According to r2SCAN on HSE06 geometries, Be on C's site next to Be on C's site in C in Fd-3m (charge 0, spin 1, about C3v symmetry) (remark: such values missed their lab check; not corrected for spin contamination) has a spin-spin contribution to the zero-field splitting D of 1423 MHz and a spin-spin ZFS parameter abs(ESS) of 0.00 MHz.
At the r2SCAN on HSE06 geometries level, the B_Si–Mg_Si pair in 4H-silicon carbide (4H polytype, q = +1, S = 1, Si(k)–Si(k) sites, near-C1 symmetry) (remark: such values missed their lab check; not corrected for spin contamination) shows a spin-spin contribution to the zero-field splitting D of 1547 MHz and a spin-spin ZFS parameter abs(ESS) of 210 MHz.